Simulation summary

formula & symmetry & theory & average distance from W to its 9 nearest neighbors [Å] \\
\hline
NiW$_{2}$TiGe$_{8}$ & No. 6 & GGA-PBE & 2.686 \\